Calculated properties

When AsCs₂PSi (Ima2) is calculated with evGW@r2SCAN, the calculated Eg is 2.63 eV.
When Au₄Si (Im3̄m) is calculated with HSE06, the calculated Eg is 0.00 eV.
When IrSbTe (P213) is calculated with r²SCAN, the calculated Eg is 0.91 eV.
We ran PBEsol on AlBaMg (I4/mmm) (-2% uniaxial strain parallel to [110]) and found that its calculated Eg is 0.00 eV.